Simulation summary

According to r²SCAN, a neutral Hf vacancy in HfTiRh6 (P4/mmm) (32-atom cell, from the pure elements) has a defect formation enthalpy ΔHf of 5.40 eV.
According to r²SCAN, a neutral In vacancy (site 2 of 2) in Ag15In4Sb (P4/mmm) (40-atom cell, from the pure elements) has a defect formation enthalpy ΔHf of 0.84 eV.
At the BLYP level, a neutral Ca-on-Ru antisite in CaRu2O6 (P-31m) (27-atom cell, from the pure elements) (remark: doubtful: it includes the strain energy of another functional's geometry) shows a defect formation enthalpy ΔHf of -1.71 eV.
At the SCAN+rVV10 level, a neutral aluminum monovacancy (site 3 of 4) in CaMg3Al8 (P3m1, no. 156) (36-atom cell, μi = μi(pure element)) (remark: doubtful: it includes the strain energy of another functional's geometry) shows a defect formation enthalpy ΔHf of 0.81 eV.
According to HSE06, a neutral phosphorus-on-ruthenium antisite defect (4-fold site) in ZrRu6P4 (P-6m2, no. 187) (33-atom cell, μi = μi(pure element)) (remark: doubtful: it includes the strain energy of another functional's geometry) has a defect formation enthalpy ΔHf of 3.14 eV.
According to r²SCAN, a neutral Si-on-S antisite in V2SiN2S2 (P-6m2) (28-atom cell, from the pure elements) has a defect formation enthalpy ΔHf of 3.14 eV.
At the HSE06 level, a neutral Mo vacancy (site 2 of 2) in Ti4Mo3Al9 (P4/mmm) (32-atom cell, from the pure elements) (remark: doubtful: it includes the strain energy of another functional's geometry) shows a defect formation enthalpy ΔHf of 1.47 eV.
At the MS-PBEl level, a neutral H interstitial in Fe8Al (I4/mmm) (27-atom cell, Al-rich) (remark: doubtful: it includes the strain energy of another functional's geometry) shows a defect formation enthalpy ΔHf of 0.07 eV.